At the r²SCAN+D3(BJ) level, a neutral As self-interstitial in Al3Ga4As7 [P1, No. 1] (42 atoms per supercell, pure elements as reference) (remark: doubtful: it includes the strain energy of another functional's geometry) shows a formation energy of 3.6 eV.